First-principles data

vdW-DF3-opt1 run on TaYGe(100) [P4/nmm, #129], thickness t = 10.0 Å finished: near-Fermi-level density of states (DOS, window half-width ≈ 0.2 eV) = 0.957 states/eV per atom
GW (G0W0 from r²SCAN) run on AuBa₂O₂F [R3̄m, #166] finished: calculated band gap E_g = 3.75 eV
DFT-LDA run on Hf2W2C3Si [P63/mmc] (remark: doubtful: it includes the strain energy of another functional's geometry) finished: E_form = -0.39 eV atom⁻¹
r2SCAN meta-GGA run on MgZn5O6 [Pm], Cu substituting for Zn (site 3 of 5), 1 in 10 finished: net spin magnetic moment per cell = 1 μ_B, maximum atom-resolved spin moment = 0.667 μ_B
BEEF-vdW run on Si₇C [I4̄2m, #121], B_{C}, sublattice concentration 1/8 (remark: doubtful: it includes the strain energy of another functional's geometry) finished: energy of substitution = 0.21 eV
vdW-DF2 run on ordered AlP₀.₅Sb₀.₅ [Pmn2₁, #31] finished: cell volume per atom = 26.4 Å^3/atom
DFT-LDA run on D4-ordered AgSbTe₂ (remark: doubtful: it includes the strain energy of another functional's geometry) finished: E_form = -0.06 eV atom⁻¹ [measured: AgSbTe2 (Fm-3m): formation enthalpy = -44.5 kJ/mol, or -0.115 eV/atom (298 K, EMF)]
r²SCAN+SOC run on ZrTa2SiC4 [P3m1], Hf substituting for Zr, 1 in 4 finished: near-Fermi-level density of states (DOS, window half-width ≈ 0.4 eV) = 0.418 states/eV per atom
r2SCAN meta-GGA run on PtIr₃Sr₄Si₄ [I4̄2m, #121] finished: near-Fermi-level density of states (DOS, window half-width ≈ 0.4 eV) = 0.398 states/eV per atom, SrIrSi–SrPtSi mixing energy (P4/nmm endmembers as reference) = -8.488 meV atom⁻¹
HSE06 hybrid DFT run on YSbS3 [P21/m], Si substituting for Sb, 1 in 6 finished: calculated largest energy gap near the Fermi level = 1.233 eV, calculated gap between the highest occupied and lowest unoccupied levels = 1.233 eV, net spin magnetic moment per cell = 1 μ_B, maximum atom-resolved spin moment = 0.251 μ_B
vdW-DF3-opt2 run on ordered Hf₀.₅Ti₁.₅P [I4mm, #107], neutral V_{Hf}, 30-atom simulation cell, with respect to the elemental phases (remark: doubtful: it includes the strain energy of another functional's geometry) finished: formation energy = 3.63 eV
HSE12s run on AgPd₄Ca₅(110) [P4/mmm, #123], thickness t = 7.4 Å finished: work function φ = 3.17 eV
GGA-PBEsol run on NbCu₆O₈ [Fm3̄m, #225], neutral V_{Cu}, 30-atom simulation cell, with respect to the elemental phases finished: formation energy = -0.38 eV
HSE03 run on Au4Cu [C2/m] finished: near-Fermi-level density of states (DOS, window half-width ≈ 0.4 eV) = 0.239 states/eV per atom
HSE03 run on Rh₆SrAs₄ [P6̄m2, #187] finished: near-Fermi-level density of states (DOS, window half-width ≈ 0.4 eV) = 0.381 states/eV per atom
rev-vdW-DF2 run on 21R-SiC [R3m, #160], Bi_{Si} (site 2 of 7), with 4.76% bismuth (remark: doubtful) finished: net spin magnetic moment per cell = 0.360 μ_B, maximum atom-resolved spin moment = 0.039 μ_B